Relaxed structures from a DFT study of an adlayer of Cp on Al/Cu-terminated η2-CuAl(001) (axes b < c < a)

They can include metastable forms and reference structures, such as a clean host or a free molecule. Learned potentials proposed many of the starting structures, and made any amorphous part.

A slab (Al60C20Cu55H20), relaxed in rev-vdW-DF2 with the first 80 atoms held:
155
Lattice="11.861 0 0 -5.7262 10.3872 0 0 0 30" pbc="T T F"
Al 3.222 1.439 6
Cu 5.719 1.651 6.026
Al -0.295 3.516 6
Cu 2.202 3.728 6.026
Al 8.048 5.594 6
Cu -1.315 5.806 6.026
Al 4.531 7.671 6
Cu 7.028 7.883 6.026
Al 1.013 9.749 6
Cu 3.511 9.961 6.026
Al 8.217 1.863 6.053
Al 4.699 3.94 6.053
Al 1.182 6.018 6.053
Al -2.335 8.095 6.053
Al 6.008 10.173 6.053
Cu 1.074 1.818 7.314
Cu 9.417 3.895 7.314
Cu 5.9 5.973 7.314
Cu 2.382 8.05 7.314
Cu -1.135 10.128 7.314
Cu 10.333 1.429 7.399
Cu 6.815 3.507 7.399
Cu 3.298 5.584 7.399
Cu -0.219 7.662 7.399
Cu -3.737 9.739 7.399
Al 5.745 1.694 8.638
Al 2.228 3.772 8.638
Al -1.29 5.849 8.638
Al 7.054 7.926 8.638
Al 3.536 10.004 8.638
Al 2.954 0.985 8.86
Al -0.563 3.063 8.86
Al 7.78 5.14 8.86
Al 4.263 7.217 8.86
Al 0.745 9.295 8.86
Al 0.163 0.276 9.083
Al 8.507 2.353 9.083
Al 4.989 4.431 9.083
Al 1.472 6.508 9.083
Al -2.046 8.586 9.083
Cu 7.436 0.541 10.321
Cu 3.919 2.618 10.321
Cu 0.401 4.696 10.321
Cu -3.116 6.773 10.321
Cu 5.227 8.851 10.321
Cu 4.834 0.152 10.406
Cu 1.317 2.229 10.406
Cu -2.201 4.307 10.406
Cu 6.143 6.384 10.406
Cu 2.625 8.462 10.406
Al 9.552 0.107 11.668
Cu 0.189 0.319 11.694
Al 2.686 0.531 11.72
Al 6.035 2.185 11.668
Cu 8.532 2.397 11.694
Al -0.832 2.608 11.72
Al 2.517 4.262 11.668
Cu 5.015 4.474 11.694
Al 7.512 4.686 11.72
Al -1 6.34 11.668
Cu 1.497 6.551 11.694
Al 3.995 6.763 11.72
Al -4.518 8.417 11.668
Cu -2.02 8.629 11.694
Al 0.477 8.841 11.72
Cu 7.404 0.486 12.982
Cu 3.886 2.564 12.982
Cu 0.369 4.641 12.982
Cu -3.148 6.718 12.982
Cu 5.195 8.796 12.982
Cu 4.802 0.097 13.067
Cu 1.284 2.175 13.067
Cu -2.233 4.252 13.067
Cu 6.111 6.33 13.067
Cu 2.593 8.407 13.067
Al 0.214 0.362 14.305
Al 8.557 2.44 14.305
Al 5.04 4.517 14.305
Al 1.523 6.595 14.305
Al -1.995 8.672 14.305
Al 7.103 7.979 14.549
Al 3.594 10.106 14.484
Al 5.759 1.738 14.566
Al 2.248 3.801 14.583
Al -1.277 5.888 14.572
Al 2.973 1.011 14.737
Al -0.549 3.088 14.72
Al 7.796 5.167 14.693
Al 0.791 9.319 14.696
Al 4.27 7.28 14.797
Cu 6.79 3.346 16.028
Cu -0.336 7.564 16.002
Cu 7.687 0.978 16.105
Cu 10.237 1.3 16.088
Cu 0.642 5.118 16.14
Cu 3.195 5.426 16.085
Cu 5.488 9.242 16.118
Cu -3.804 9.587 16.105
Cu 4.177 3.047 16.172
Cu -2.872 7.223 16.157
Al 5.465 5.148 17.01
Al 0.601 1.02 17.137
Al 1.804 7.205 17.108
Cu 3.105 1.121 17.233
Cu -0.514 3.258 17.203
Cu 7.915 5.298 17.162
Cu 0.818 9.483 17.16
Al 3.305 9.597 17.195
Cu 4.286 7.327 17.342
Al -1.627 9.235 17.347
Al 8.886 3.019 17.377
Al 5.642 1.472 17.535
Al 2.02 3.431 17.545
Al -1.417 5.659 17.533
Al 6.813 7.574 17.46
H 8.155 0.671 19.499
H -3.048 7.805 19.524
C 7.758 1.678 19.594
C 6.363 2.014 19.634
C 2.173 3.815 19.629
H 2.632 4.81 19.602
C -1.168 6.558 19.559
C -1.967 7.766 19.588
C 6.335 7.768 19.63
C 8.516 2.853 19.721
C 4.931 7.389 19.67
H 4.564 6.378 19.843
C 4.182 8.569 19.836
C -1.132 8.86 19.821
C 6.38 9.192 19.814
H -4.575 9.794 19.838
H 3.977 2.502 19.935
H 9.595 2.884 19.89
C 6.307 3.436 19.926
C 0.184 6.989 19.878
C 5.076 9.676 19.899
H 10.516 0.335 19.988
H 5.636 1.298 20.036
C 2.91 2.637 20.045
C 7.591 3.939 19.96
H -0.007 4.298 19.992
H -1.582 5.642 20.001
H 1.03 6.324 20.043
H 7.104 7.084 19.994
C 0.205 8.368 20.002
H 3.105 8.604 19.987
H -1.47 9.883 19.99
C 0.808 3.587 20.071
H 5.399 4.013 20.092
H 7.872 4.975 20.14
H 1.068 8.986 20.238
C 2.028 1.738 20.626
C 0.729 2.324 20.64
H 2.292 0.763 21.035
H -0.168 1.866 21.054

A slab (Al60C20Cu55H20), relaxed in rev-vdW-DF2 with the first 80 atoms held:
155
Lattice="11.861 0 0 -5.7262 10.3872 0 0 0 30" pbc="T T F"
Al 3.222 1.439 6
Cu 5.719 1.651 6.026
Al -0.295 3.516 6
Cu 2.202 3.728 6.026
Al 8.048 5.594 6
Cu -1.315 5.806 6.026
Al 4.531 7.671 6
Cu 7.028 7.883 6.026
Al 1.013 9.749 6
Cu 3.511 9.961 6.026
Al 8.217 1.863 6.053
Al 4.699 3.94 6.053
Al 1.182 6.018 6.053
Al -2.335 8.095 6.053
Al 6.008 10.173 6.053
Cu 1.074 1.818 7.314
Cu 9.417 3.895 7.314
Cu 5.9 5.973 7.314
Cu 2.382 8.05 7.314
Cu -1.135 10.128 7.314
Cu 10.333 1.429 7.399
Cu 6.815 3.507 7.399
Cu 3.298 5.584 7.399
Cu -0.219 7.662 7.399
Cu -3.737 9.739 7.399
Al 5.745 1.694 8.638
Al 2.228 3.772 8.638
Al -1.29 5.849 8.638
Al 7.054 7.926 8.638
Al 3.536 10.004 8.638
Al 2.954 0.985 8.86
Al -0.563 3.063 8.86
Al 7.78 5.14 8.86
Al 4.263 7.217 8.86
Al 0.745 9.295 8.86
Al 0.163 0.276 9.083
Al 8.507 2.353 9.083
Al 4.989 4.431 9.083
Al 1.472 6.508 9.083
Al -2.046 8.586 9.083
Cu 7.436 0.541 10.321
Cu 3.919 2.618 10.321
Cu 0.401 4.696 10.321
Cu -3.116 6.773 10.321
Cu 5.227 8.851 10.321
Cu 4.834 0.152 10.406
Cu 1.317 2.229 10.406
Cu -2.201 4.307 10.406
Cu 6.143 6.384 10.406
Cu 2.625 8.462 10.406
Al 9.552 0.107 11.668
Cu 0.189 0.319 11.694
Al 2.686 0.531 11.72
Al 6.035 2.185 11.668
Cu 8.532 2.397 11.694
Al -0.832 2.608 11.72
Al 2.517 4.262 11.668
Cu 5.015 4.474 11.694
Al 7.512 4.686 11.72
Al -1 6.34 11.668
Cu 1.497 6.551 11.694
Al 3.995 6.763 11.72
Al -4.518 8.417 11.668
Cu -2.02 8.629 11.694
Al 0.477 8.841 11.72
Cu 7.404 0.486 12.982
Cu 3.886 2.564 12.982
Cu 0.369 4.641 12.982
Cu -3.148 6.718 12.982
Cu 5.195 8.796 12.982
Cu 4.802 0.097 13.067
Cu 1.284 2.175 13.067
Cu -2.233 4.252 13.067
Cu 6.111 6.33 13.067
Cu 2.593 8.407 13.067
Al 0.214 0.362 14.305
Al 8.557 2.44 14.305
Al 5.04 4.517 14.305
Al 1.523 6.595 14.305
Al -1.995 8.672 14.305
Al 5.803 1.752 14.517
Al 2.249 3.851 14.521
Al -1.23 5.94 14.5
Al 3.586 10.096 14.501
Al 7.061 7.947 14.551
Al 2.969 1.008 14.684
Al 7.819 5.137 14.682
Al 4.24 7.252 14.686
Al -0.545 3.133 14.814
Al 0.791 9.345 14.811
Cu 4.153 3.018 16.04
Cu -3.828 9.578 15.989
Cu 10.228 1.294 16.084
Cu 6.735 3.353 16.05
Cu 3.208 5.438 16.059
Cu -2.894 7.18 16.097
Cu -0.299 7.512 16.092
Cu 5.476 9.249 16.115
Cu 7.682 0.978 16.21
Cu 0.671 5.131 16.221
Al 0.581 0.908 17.133
Cu 3.031 1.115 17.142
Cu 7.818 5.266 17.132
Cu 4.368 7.306 17.139
Al -1.584 5.383 17.202
Al -1.728 9.231 17.205
Al 3.27 9.521 17.214
Al 5.486 1.389 17.345
Cu -0.43 3.168 17.348
Cu 0.757 9.465 17.345
Al 8.856 2.967 17.447
Al 2.085 3.403 17.354
Al 5.316 4.958 17.404
Al 1.843 7.123 17.437
Al 6.843 7.567 17.461
H 10.971 1.543 19.547
C 5.009 4.33 19.468
C 7.163 8.022 19.515
C 9.033 2.692 19.617
H -2.606 7.2 19.644
C 1.605 7.186 19.641
H -0.402 8.188 19.571
C 10.472 2.502 19.663
C 5.454 2.973 19.739
C 3.585 4.32 19.713
H 2.951 5.198 19.705
C -3.26 8.066 19.701
C 0.675 8.296 19.661
H 8.343 1.854 19.754
H 6.493 2.662 19.804
H 5.613 5.181 19.809
H 1.266 6.163 19.826
C 6.69 9.367 19.796
H 5.64 9.654 19.826
H 6.591 7.152 19.864
C 3.187 3.028 20.037
C -2.891 9.373 19.98
C 1.377 9.458 20.005
C -4.08 10.178 20.044
H 6.67 0.06 20.143
C 4.349 2.198 20.067
C -0.802 3.699 20.087
C 8.798 4.03 20.108
C 2.874 7.727 20.068
H 0.262 3.87 20.241
H 3.792 7.16 20.211
C 2.739 9.101 20.245
H -1.879 9.702 20.204
H 1.608 0.848 20.287
H 4.37 1.149 20.342
H 2.176 2.727 20.302
H 7.821 4.487 20.254
C -1.837 4.64 20.353
H 3.524 9.788 20.558
H -1.686 5.652 20.726

A slab (Al60C20Cu55H20), relaxed in rev-vdW-DF2 with the first 80 atoms held:
155
Lattice="11.861 0 0 -5.7262 10.3872 0 0 0 30" pbc="T T F"
Al 3.222 1.439 6
Cu 5.719 1.651 6.026
Al -0.295 3.516 6
Cu 2.202 3.728 6.026
Al 8.048 5.594 6
Cu -1.315 5.806 6.026
Al 4.531 7.671 6
Cu 7.028 7.883 6.026
Al 1.013 9.749 6
Cu 3.511 9.961 6.026
Al 8.217 1.863 6.053
Al 4.699 3.94 6.053
Al 1.182 6.018 6.053
Al -2.335 8.095 6.053
Al 6.008 10.173 6.053
Cu 1.074 1.818 7.314
Cu 9.417 3.895 7.314
Cu 5.9 5.973 7.314
Cu 2.382 8.05 7.314
Cu -1.135 10.128 7.314
Cu 10.333 1.429 7.399
Cu 6.815 3.507 7.399
Cu 3.298 5.584 7.399
Cu -0.219 7.662 7.399
Cu -3.737 9.739 7.399
Al 5.745 1.694 8.638
Al 2.228 3.772 8.638
Al -1.29 5.849 8.638
Al 7.054 7.926 8.638
Al 3.536 10.004 8.638
Al 2.954 0.985 8.86
Al -0.563 3.063 8.86
Al 7.78 5.14 8.86
Al 4.263 7.217 8.86
Al 0.745 9.295 8.86
Al 0.163 0.276 9.083
Al 8.507 2.353 9.083
Al 4.989 4.431 9.083
Al 1.472 6.508 9.083
Al -2.046 8.586 9.083
Cu 7.436 0.541 10.321
Cu 3.919 2.618 10.321
Cu 0.401 4.696 10.321
Cu -3.116 6.773 10.321
Cu 5.227 8.851 10.321
Cu 4.834 0.152 10.406
Cu 1.317 2.229 10.406
Cu -2.201 4.307 10.406
Cu 6.143 6.384 10.406
Cu 2.625 8.462 10.406
Al 9.552 0.107 11.668
Cu 0.189 0.319 11.694
Al 2.686 0.531 11.72
Al 6.035 2.185 11.668
Cu 8.532 2.397 11.694
Al -0.832 2.608 11.72
Al 2.517 4.262 11.668
Cu 5.015 4.474 11.694
Al 7.512 4.686 11.72
Al -1 6.34 11.668
Cu 1.497 6.551 11.694
Al 3.995 6.763 11.72
Al -4.518 8.417 11.668
Cu -2.02 8.629 11.694
Al 0.477 8.841 11.72
Cu 7.404 0.486 12.982
Cu 3.886 2.564 12.982
Cu 0.369 4.641 12.982
Cu -3.148 6.718 12.982
Cu 5.195 8.796 12.982
Cu 4.802 0.097 13.067
Cu 1.284 2.175 13.067
Cu -2.233 4.252 13.067
Cu 6.111 6.33 13.067
Cu 2.593 8.407 13.067
Al 0.214 0.362 14.305
Al 8.557 2.44 14.305
Al 5.04 4.517 14.305
Al 1.523 6.595 14.305
Al -1.995 8.672 14.305
Al 7.101 7.981 14.546
Al 3.588 10.108 14.487
Al 5.758 1.739 14.567
Al 2.245 3.801 14.585
Al -1.278 5.889 14.573
Al 2.972 1.011 14.732
Al -0.55 3.091 14.724
Al 7.796 5.17 14.693
Al 0.79 9.321 14.698
Al 4.27 7.277 14.792
Cu 6.784 3.354 16.024
Cu -0.342 7.57 16.005
Cu 7.682 0.984 16.113
Cu 10.229 1.306 16.091
Cu 0.638 5.123 16.146
Cu 3.19 5.429 16.085
Cu 5.477 9.246 16.106
Cu -3.811 9.593 16.1
Cu 4.17 3.052 16.171
Cu -2.878 7.229 16.154
Al 5.456 5.148 17.019
Al 0.594 1.024 17.135
Al 1.804 7.215 17.099
Cu 3.094 1.128 17.224
Cu -0.524 3.266 17.211
Cu 7.904 5.31 17.163
Cu 0.812 9.489 17.164
Al 3.303 9.607 17.209
Cu 4.281 7.333 17.333
Al -1.636 9.244 17.347
Al 8.875 3.032 17.374
Al 5.629 1.479 17.532
Al -1.425 5.672 17.536
Al 6.801 7.585 17.451
Al 2.015 3.432 17.554
H 8.155 0.738 19.518
H -3.091 7.811 19.507
C 7.734 1.736 19.6
C 6.33 2.04 19.619
C 2.162 3.826 19.637
H 2.65 4.808 19.603
C -1.196 6.589 19.563
C -2.01 7.787 19.579
C 6.291 7.824 19.627
C 8.463 2.928 19.735
C 4.881 7.476 19.668
C 4.157 8.676 19.811
C -1.191 8.893 19.814
C 6.369 9.248 19.782
H -4.573 9.83 19.801
H 10.54 0.43 19.928
H 9.538 2.986 19.913
C 6.239 3.463 19.902
H -0.007 4.386 19.948
H 4.493 6.476 19.861
C 0.147 7.038 19.892
C 5.075 9.763 19.857
H 5.617 1.312 20.023
H 3.917 2.461 20.011
C 7.511 3.994 19.951
H -1.605 5.671 20.008
H 7.048 7.128 19.996
C 0.151 8.417 20.008
H 3.081 8.734 19.966
H -1.544 9.911 19.979
C 2.853 2.636 20.096
C 0.782 3.651 20.06
H 5.315 4.02 20.052
H 7.767 5.037 20.13
H 1.003 6.386 20.061
H 1.006 9.046 20.246
C 1.934 1.782 20.685
C 0.653 2.408 20.66
H 2.16 0.81 21.121
H -0.264 1.99 21.071

A slab (Al60C20Cu55H20), relaxed in rev-vdW-DF2 with the first 80 atoms held:
155
Lattice="11.861 0 0 -5.7262 10.3872 0 0 0 30" pbc="T T F"
Al 3.222 1.439 6
Cu 5.719 1.651 6.026
Al -0.295 3.516 6
Cu 2.202 3.728 6.026
Al 8.048 5.594 6
Cu -1.315 5.806 6.026
Al 4.531 7.671 6
Cu 7.028 7.883 6.026
Al 1.013 9.749 6
Cu 3.511 9.961 6.026
Al 8.217 1.863 6.053
Al 4.699 3.94 6.053
Al 1.182 6.018 6.053
Al -2.335 8.095 6.053
Al 6.008 10.173 6.053
Cu 1.074 1.818 7.314
Cu 9.417 3.895 7.314
Cu 5.9 5.973 7.314
Cu 2.382 8.05 7.314
Cu -1.135 10.128 7.314
Cu 10.333 1.429 7.399
Cu 6.815 3.507 7.399
Cu 3.298 5.584 7.399
Cu -0.219 7.662 7.399
Cu -3.737 9.739 7.399
Al 5.745 1.694 8.638
Al 2.228 3.772 8.638
Al -1.29 5.849 8.638
Al 7.054 7.926 8.638
Al 3.536 10.004 8.638
Al 2.954 0.985 8.86
Al -0.563 3.063 8.86
Al 7.78 5.14 8.86
Al 4.263 7.217 8.86
Al 0.745 9.295 8.86
Al 0.163 0.276 9.083
Al 8.507 2.353 9.083
Al 4.989 4.431 9.083
Al 1.472 6.508 9.083
Al -2.046 8.586 9.083
Cu 7.436 0.541 10.321
Cu 3.919 2.618 10.321
Cu 0.401 4.696 10.321
Cu -3.116 6.773 10.321
Cu 5.227 8.851 10.321
Cu 4.834 0.152 10.406
Cu 1.317 2.229 10.406
Cu -2.201 4.307 10.406
Cu 6.143 6.384 10.406
Cu 2.625 8.462 10.406
Al 9.552 0.107 11.668
Cu 0.189 0.319 11.694
Al 2.686 0.531 11.72
Al 6.035 2.185 11.668
Cu 8.532 2.397 11.694
Al -0.832 2.608 11.72
Al 2.517 4.262 11.668
Cu 5.015 4.474 11.694
Al 7.512 4.686 11.72
Al -1 6.34 11.668
Cu 1.497 6.551 11.694
Al 3.995 6.763 11.72
Al -4.518 8.417 11.668
Cu -2.02 8.629 11.694
Al 0.477 8.841 11.72
Cu 7.404 0.486 12.982
Cu 3.886 2.564 12.982
Cu 0.369 4.641 12.982
Cu -3.148 6.718 12.982
Cu 5.195 8.796 12.982
Cu 4.802 0.097 13.067
Cu 1.284 2.175 13.067
Cu -2.233 4.252 13.067
Cu 6.111 6.33 13.067
Cu 2.593 8.407 13.067
Al 0.214 0.362 14.305
Al 8.557 2.44 14.305
Al 5.04 4.517 14.305
Al 1.523 6.595 14.305
Al -1.995 8.672 14.305
Al 2.295 3.858 14.493
Al -1.278 5.909 14.533
Al 7.12 8.008 14.496
Al 5.781 1.746 14.57
Al 3.531 10.039 14.558
Al -0.529 3.083 14.692
Al 4.296 7.21 14.689
Al 0.747 9.324 14.678
Al 2.959 1.049 14.795
Al 7.782 5.2 14.797
Cu 10.252 1.28 15.994
Cu -0.269 7.509 16.004
Cu 5.439 9.244 16.048
Cu 6.698 3.375 16.115
Cu 0.631 5.1 16.053
Cu 3.211 5.427 16.082
Cu -3.86 9.592 16.108
Cu 7.686 0.978 16.177
Cu 4.185 3.027 16.189
Cu -2.83 7.205 16.215
Al 8.935 3.034 17.109
Cu 4.275 7.365 17.143
Al -1.577 9.327 17.069
Cu 0.904 9.398 17.133
Cu -0.488 3.2 17.158
Al 1.954 3.375 17.215
Al 6.752 7.468 17.19
Al 0.43 0.873 17.324
Cu 2.97 1.118 17.32
Cu 7.916 5.275 17.32
Al 5.334 5.067 17.445
Al -1.404 5.513 17.43
Al 1.782 7.038 17.431
Al 5.55 1.307 17.512
Al 3.384 9.701 17.478
H -0.978 7.389 19.336
H 6.271 9.546 19.404
C -0.305 6.555 19.518
C 1.149 6.647 19.471
C 4.083 10.105 19.494
C 5.522 10.33 19.5
C 5.448 4.953 19.633
C 5.379 1.414 19.692
H 3.433 2.578 19.665
H 7.441 3.877 19.661
C 3.941 1.62 19.75
H 4.758 4.123 19.799
C 6.889 4.811 19.751
H 1.621 7.594 19.768
H 3.686 9.144 19.844
C 9.221 0.968 19.921
C -0.38 1.274 19.85
H 6.094 2.208 19.918
H 0.599 1.732 19.979
C -0.651 5.304 20.034
C 1.628 5.399 20.032
C 5.152 6.303 20.045
C 5.59 0.04 20.088
C 3.333 0.407 20.082
H 8.158 1.134 20.084
C 10.221 1.911 20.084
C 7.419 6.042 20.148
H 4.156 6.731 20.133
H 2.267 0.238 20.217
H -1.666 4.962 20.228
H 2.672 5.154 20.215
H 0.834 9.948 20.206
C 0.549 4.59 20.337
H -3.39 6.266 20.317
C 6.347 6.959 20.328
C -1.372 9.824 20.293
H 10.077 2.944 20.38
H -1.54 8.801 20.621
H 6.446 7.982 20.681
H 0.602 3.598 20.774

A slab (Al60C25Cu55H25), relaxed in rev-vdW-DF2 with the first 80 atoms held:
165
Lattice="11.861 0 0 -5.7262 10.3872 0 0 0 30" pbc="T T F"
Al 3.222 1.439 6
Cu 5.719 1.651 6.026
Al -0.295 3.516 6
Cu 2.202 3.728 6.026
Al 8.048 5.594 6
Cu -1.315 5.806 6.026
Al 4.531 7.671 6
Cu 7.028 7.883 6.026
Al 1.013 9.749 6
Cu 3.511 9.961 6.026
Al 8.217 1.863 6.053
Al 4.699 3.94 6.053
Al 1.182 6.018 6.053
Al -2.335 8.095 6.053
Al 6.008 10.173 6.053
Cu 1.074 1.818 7.314
Cu 9.417 3.895 7.314
Cu 5.9 5.973 7.314
Cu 2.382 8.05 7.314
Cu -1.135 10.128 7.314
Cu 10.333 1.429 7.399
Cu 6.815 3.507 7.399
Cu 3.298 5.584 7.399
Cu -0.219 7.662 7.399
Cu -3.737 9.739 7.399
Al 5.745 1.694 8.638
Al 2.228 3.772 8.638
Al -1.29 5.849 8.638
Al 7.054 7.926 8.638
Al 3.536 10.004 8.638
Al 2.954 0.985 8.86
Al -0.563 3.063 8.86
Al 7.78 5.14 8.86
Al 4.263 7.217 8.86
Al 0.745 9.295 8.86
Al 0.163 0.276 9.083
Al 8.507 2.353 9.083
Al 4.989 4.431 9.083
Al 1.472 6.508 9.083
Al -2.046 8.586 9.083
Cu 7.436 0.541 10.321
Cu 3.919 2.618 10.321
Cu 0.401 4.696 10.321
Cu -3.116 6.773 10.321
Cu 5.227 8.851 10.321
Cu 4.834 0.152 10.406
Cu 1.317 2.229 10.406
Cu -2.201 4.307 10.406
Cu 6.143 6.384 10.406
Cu 2.625 8.462 10.406
Al 9.552 0.107 11.668
Cu 0.189 0.319 11.694
Al 2.686 0.531 11.72
Al 6.035 2.185 11.668
Cu 8.532 2.397 11.694
Al -0.832 2.608 11.72
Al 2.517 4.262 11.668
Cu 5.015 4.474 11.694
Al 7.512 4.686 11.72
Al -1 6.34 11.668
Cu 1.497 6.551 11.694
Al 3.995 6.763 11.72
Al -4.518 8.417 11.668
Cu -2.02 8.629 11.694
Al 0.477 8.841 11.72
Cu 7.404 0.486 12.982
Cu 3.886 2.564 12.982
Cu 0.369 4.641 12.982
Cu -3.148 6.718 12.982
Cu 5.195 8.796 12.982
Cu 4.802 0.097 13.067
Cu 1.284 2.175 13.067
Cu -2.233 4.252 13.067
Cu 6.111 6.33 13.067
Cu 2.593 8.407 13.067
Al 0.214 0.362 14.305
Al 8.557 2.44 14.305
Al 5.04 4.517 14.305
Al 1.523 6.595 14.305
Al -1.995 8.672 14.305
Al 7.098 7.98 14.505
Al 3.582 10.116 14.461
Al 5.744 1.705 14.577
Al 2.231 3.83 14.599
Al 7.795 5.148 14.649
Al -1.24 5.882 14.572
Al 2.953 1.014 14.715
Al -0.548 3.102 14.75
Al 0.78 9.29 14.678
Al 4.257 7.246 14.768
Cu 6.736 3.352 15.992
Cu -2.883 7.164 16.047
Cu 5.461 9.229 16.011
Cu -3.796 9.558 16.049
Cu 7.67 0.983 16.109
Cu 10.216 1.285 16.085
Cu 4.131 3.022 16.143
Cu 3.127 5.462 16.148
Cu -0.273 7.513 16.057
Cu 0.635 5.13 16.244
Al 5.384 5.104 17.071
Cu 7.816 5.295 17.077
Cu 0.754 9.51 17.114
Al 3.256 9.555 17.146
Al 0.564 0.905 17.188
Cu 3.135 1.015 17.201
Cu -0.541 3.209 17.248
Al 8.831 3.028 17.338
Cu 4.294 7.351 17.277
Al 6.795 7.571 17.355
Al -1.671 9.058 17.439
Al 5.617 1.5 17.538
Al 1.999 3.306 17.524
Al -1.514 5.594 17.525
Al 1.767 7.177 17.613
H -3.137 8.414 18.904
H -3.012 5.938 19.182
H 0.337 6.78 19.448
C -2.242 7.99 19.377
H 0.393 9.433 19.409
H 8.316 1.003 19.48
H 2.985 4.483 19.478
C -2.11 6.513 19.46
C 5.019 7.76 19.523
C 6.443 8.015 19.516
C 4.361 9.013 19.532
H 10.873 0.723 19.641
C 7.74 1.921 19.566
C 6.289 1.992 19.557
C 2.278 3.652 19.577
C 6.604 9.44 19.594
C 5.344 10.04 19.581
H 0.321 4.766 19.737
C 1.257 7.347 19.672
H 3.295 9.142 19.714
H -4.309 9.964 19.678
C 8.248 3.194 19.839
H 4.552 6.811 19.782
C 5.968 3.359 19.934
H 7.17 7.314 19.93
H 5.717 1.152 19.975
H 9.3 3.434 19.998
C 0.893 3.871 19.956
C 1.005 8.758 20.01
H 4.965 3.741 20.111
C 7.137 4.08 20.072
H 3.64 1.938 20.167
C 2.652 2.389 20.195
H 7.209 5.128 20.354
C -1.81 8.51 20.615
C 0.454 2.777 20.687
C 1.545 1.872 20.847
C -1.599 6.255 20.784
C 2.016 6.845 20.826
H -1.803 9.567 20.887
H 2.326 5.815 20.974
H -0.548 2.636 21.095
H -1.394 5.267 21.198
C 1.609 9.064 21.209
H 1.508 0.936 21.402
C -1.395 7.454 21.455
C 2.228 7.87 21.717
H 1.615 10.04 21.695
H -0.955 7.566 22.444
H 2.783 7.798 22.652

A slab (Al60C25Cu55H25), relaxed in rev-vdW-DF2 with the first 80 atoms held:
165
Lattice="11.861 0 0 -5.7262 10.3872 0 0 0 30" pbc="T T F"
Al 3.222 1.439 6
Cu 5.719 1.651 6.026
Al -0.295 3.516 6
Cu 2.202 3.728 6.026
Al 8.048 5.594 6
Cu -1.315 5.806 6.026
Al 4.531 7.671 6
Cu 7.028 7.883 6.026
Al 1.013 9.749 6
Cu 3.511 9.961 6.026
Al 8.217 1.863 6.053
Al 4.699 3.94 6.053
Al 1.182 6.018 6.053
Al -2.335 8.095 6.053
Al 6.008 10.173 6.053
Cu 1.074 1.818 7.314
Cu 9.417 3.895 7.314
Cu 5.9 5.973 7.314
Cu 2.382 8.05 7.314
Cu -1.135 10.128 7.314
Cu 10.333 1.429 7.399
Cu 6.815 3.507 7.399
Cu 3.298 5.584 7.399
Cu -0.219 7.662 7.399
Cu -3.737 9.739 7.399
Al 5.745 1.694 8.638
Al 2.228 3.772 8.638
Al -1.29 5.849 8.638
Al 7.054 7.926 8.638
Al 3.536 10.004 8.638
Al 2.954 0.985 8.86
Al -0.563 3.063 8.86
Al 7.78 5.14 8.86
Al 4.263 7.217 8.86
Al 0.745 9.295 8.86
Al 0.163 0.276 9.083
Al 8.507 2.353 9.083
Al 4.989 4.431 9.083
Al 1.472 6.508 9.083
Al -2.046 8.586 9.083
Cu 7.436 0.541 10.321
Cu 3.919 2.618 10.321
Cu 0.401 4.696 10.321
Cu -3.116 6.773 10.321
Cu 5.227 8.851 10.321
Cu 4.834 0.152 10.406
Cu 1.317 2.229 10.406
Cu -2.201 4.307 10.406
Cu 6.143 6.384 10.406
Cu 2.625 8.462 10.406
Al 9.552 0.107 11.668
Cu 0.189 0.319 11.694
Al 2.686 0.531 11.72
Al 6.035 2.185 11.668
Cu 8.532 2.397 11.694
Al -0.832 2.608 11.72
Al 2.517 4.262 11.668
Cu 5.015 4.474 11.694
Al 7.512 4.686 11.72
Al -1 6.34 11.668
Cu 1.497 6.551 11.694
Al 3.995 6.763 11.72
Al -4.518 8.417 11.668
Cu -2.02 8.629 11.694
Al 0.477 8.841 11.72
Cu 7.404 0.486 12.982
Cu 3.886 2.564 12.982
Cu 0.369 4.641 12.982
Cu -3.148 6.718 12.982
Cu 5.195 8.796 12.982
Cu 4.802 0.097 13.067
Cu 1.284 2.175 13.067
Cu -2.233 4.252 13.067
Cu 6.111 6.33 13.067
Cu 2.593 8.407 13.067
Al 0.214 0.362 14.305
Al 8.557 2.44 14.305
Al 5.04 4.517 14.305
Al 1.523 6.595 14.305
Al -1.995 8.672 14.305
Al -1.219 5.961 14.478
Al 7.103 7.97 14.515
Al 3.569 10.107 14.467
Al 5.745 1.707 14.582
Al 2.247 3.813 14.59
Al 2.955 1.006 14.7
Al -0.574 3.115 14.746
Al 7.836 5.159 14.711
Al 0.772 9.289 14.691
Al 4.259 7.238 14.758
Cu 6.74 3.356 16.005
Cu 5.453 9.212 15.991
Cu -3.781 9.555 16.039
Cu 7.666 0.973 16.114
Cu 10.217 1.26 16.078
Cu 3.117 5.464 16.138
Cu -2.89 7.189 16.114
Cu -0.295 7.509 16.094
Cu 4.139 3.032 16.15
Cu 0.646 5.085 16.158
Al 5.375 5.115 17.065
Al -1.585 5.357 17.125
Cu 0.755 9.499 17.134
Al 0.562 0.831 17.227
Cu 3.13 1.029 17.167
Cu -0.511 3.12 17.237
Cu 7.807 5.297 17.184
Al 3.257 9.553 17.176
Cu 4.272 7.344 17.266
Al 8.798 2.949 17.374
Al 6.78 7.594 17.393
Al 5.6 1.475 17.538
Al 1.993 3.28 17.5
Al -1.671 9.069 17.572
Al 1.728 7.163 17.65
H -3.307 8.627 18.985
H 2.681 4.696 19.386
C 2.065 3.8 19.519
H -2.277 6.241 19.535
C 4.956 7.831 19.499
C 6.36 8.164 19.517
C -2.322 8.515 19.465
C 4.221 9.046 19.468
H 0.24 9.3 19.501
C 5.146 10.127 19.538
H 10.617 0.797 19.588
H 8.143 0.895 19.579
C 7.657 1.868 19.602
C 6.231 2.07 19.593
H -0.012 4.707 19.629
H 0.31 6.684 19.553
C 6.437 9.602 19.574
C 8.29 3.114 19.738
C 1.236 7.264 19.716
H 3.152 9.114 19.675
H -4.511 10.173 19.724
C 6.031 3.485 19.849
H 4.535 6.864 19.77
H 9.353 3.267 19.927
C 0.655 3.887 19.88
C 7.261 4.113 19.91
H 5.566 1.296 19.999
H 5.063 3.966 19.992
H 7.117 7.517 19.973
H 7.442 5.17 20.101
C -2.122 7.186 20.06
C 0.94 8.671 20.051
H 3.603 2.304 20.22
C 2.568 2.632 20.22
H 3.486 0.139 20.508
C -2.125 9.447 20.582
C 0.338 2.799 20.68
C 1.52 2.029 20.895
C 2.046 6.805 20.858
H 2.39 5.788 21.023
H -0.64 2.58 21.108
C 1.557 9.008 21.231
C -1.774 7.333 21.38
H 1.582 1.125 21.497
C 2.238 7.846 21.733
C -1.775 8.738 21.703
H 1.511 9.979 21.725
H -1.522 6.529 22.072
H 2.809 7.801 22.659
H -1.518 9.157 22.675
